- Ru3TiAl2 [P-3m1]: BEEF-vdW polycrystalline longitudinal elastic wave velocity v_l 6.544 km s⁻¹, S-wave velocity of the polycrystalline material 3.610 km s⁻¹, Debye temperature (elastic) 497.2 K